Simulation summary

Q: What does GGA-PBEsol give for a Ni interstitial in wurtzite gallium(III) nitride (in the lowest form on its migration path) (remark: not checked against measurements)?
A: The lowest principal elastic dipole moment at charge 0 (positive sign: defect expands the lattice) is 12.9 eV, the P_2 (q = 0), elastic dipole tensor eigenvalue with P_1 ≤ P_2 ≤ P_3 (positive for expansion) is 14.2 eV and the largest principal value of the elastic dipole tensor in charge state 0 (positive for lattice expansion) is 17.1 eV.

Q: What does LAK on r2SCAN geometries give for a Ga atom (bonded to 4 O; 3.64 Å from the defect) at interstitial H (charge -1; as a hydroxyl; nearest metals Ga at 2.6 Å, In at 2.6 Å, Ga at 2.6 Å, In at 2.7 Å and Ga at 3.1 Å) in amorphous In-Ga-Zn oxide (In:Ga:Zn = 2:2:1) (remark: such values missed their lab check; a learned potential made the glass; it may ionize in a larger cell; metals trap two of the electrons, and in HSE06 such forms are almost never as stable as charge +1)?
A: The C_Q(⁷¹Ga) is 8.4 MHz.

Q: What does r2SCAN-D4//ωB97X-D3(BJ) give for the gas-phase dissociation TaO2Cl → TaOCl + O (remark: not checked against measurements; a ground state's spin is unsure; lacks the spin-orbit correction)?
A: The bond dissociation energy at 0 K is 7.09 eV.

Q: What does PBE0-D3(BJ)//ωB97X-D3(BJ) give for the gas-phase dissociative ionization e⁻ + Ti(OH) → Ti + OH⁺ + 2 e⁻ (remark: not checked against measurements; a ground state's spin is unsure)?
A: The thermochemical onset at 0 K is 17.66 eV.

Task: estimate the HSE result for a substitutional Ti impurity at the Hf site in monoclinic hafnium dioxide (charge -1, spin 1/2, about C1 symmetry).
Answer: net unpaired spin on all hafnium atoms combined 0.02 electrons, net unpaired spin on all oxygen atoms combined 0.08 electrons and net unpaired spin on all titanium atoms combined 0.91 electrons

Task: estimate the PBEsol ΔSCF on r2SCAN+rVV10 geometries result for a Cl atom (in Cl3Ti; bonded to Ti, and to 2 Mo of the surface; Cl-Ti 2.46 Å, Cl-surface Mo 2.56 to 2.87 Å) of the adsorbed product of the step TiCl4 → TiCl3* + Cl* on bare (110)-oriented molybdenum surface (coverage 0.89 per nm²) (remark: its lab check passed, but had no case like this; the product may have lower forms).
Answer: E_B(Cl 2p3/2) (E_F = 0, calibrated to one experimental line) 199.29 eV

Task: estimate the RPBE//rev-vdW-DF2 result for the elementary step CH3CH2CH2CH2* + * → CH3CH2CH2CH* + H* on CoSi2(111) with Si termination (remark: not checked against measurements).
Answer: surface reaction energy ΔE, each adsorbate in its own cell 0.45 eV

Q: What does HSE06 on r2SCAN geometries give for an In atom (bonded to 5 O; to 6 O without the defect; 2.60 Å from the defect) at an O vacancy holding one H (charge +1; as H on metal; the missing O was bonded to 4 In; nearest metals In at 2.0 Å, In at 2.3 Å, In at 2.6 Å, In at 2.6 Å and In at 3.5 Å) in amorphous phase of In-Ga-Zn-O with 4:1:1 cation stoichiometry (remark: such values missed their lab check, which had only other elements; a learned potential made the glass)?
A: The ¹¹⁵In C_Q is 306 MHz.

Task: estimate the a collision-limit estimate on r2SCAN-D4//PBE0-D3(BJ) result for the gas-phase reaction InF2(OH) → InF2 + OH (remark: not checked against measurements).
Answer: maximum possible log10 k∞ at 200 °C, k∞ in s⁻¹ -17.7, maximum possible log10 k∞ at 300 °C, k∞ in s⁻¹ -11.6 and maximum possible log10 k∞ at 400 °C, k∞ in s⁻¹ -7.3

Q: What does HSE06 on r2SCAN geometries give for a Ga atom (bonded to 4 O; 3.68 Å from the defect) at an O vacancy (charge +2; the missing O was bonded to 1 Ga and 2 Zn; nearest metals Ga at 1.8 Å, Zn at 2.1 Å, Zn at 2.2 Å, Ga at 3.2 Å and Zn at 3.5 Å) in amorphous Ga-Zn mixed oxide with a molar Ga-to-Zn ratio of 1:1 (remark: such values missed their lab check; a learned potential made the glass)?
A: The C_Q(⁷¹Ga) is -21.9 MHz.

Task: estimate the r²SCAN result for a Fe interstitial paired with a substitutional B impurity in diamond cubic elemental silicon (Fd-3m) (in its lowest form at each charge).
Answer: lowest principal elastic dipole moment at charge 0 (positive sign: defect expands the lattice) -9.9 eV, P_2 (q = 0), elastic dipole tensor eigenvalue with P_1 ≤ P_2 ≤ P_3 (positive for expansion) -7.5 eV and largest principal value of the elastic dipole tensor in charge state 0 (positive for lattice expansion) -7.5 eV

Q: What does r²SCAN give for an O atom (bonded to 1 In and 2 Ga; 3.26 Å from the defect) at interstitial H (charge +1; as a hydroxyl; nearest metals Ga at 2.6 Å, In at 2.8 Å, Ga at 2.9 Å, Zn at 3.0 Å and Zn at 3.4 Å) in underdense amorphous InGaZnO4 of density 4.75 g/cm³ (remark: not checked against measurements; a learned potential made the glass; without the cell's charged background, about 0.2 eV higher per unit of positive charge; with the core hole its sign may differ)?
A: The O 1s BE shift (initial state only) vs. mean O BE of the defect-free film is -0.04 eV and the defect-induced initial-state shift in the O 1s binding energy of the same atom is 0.11 eV.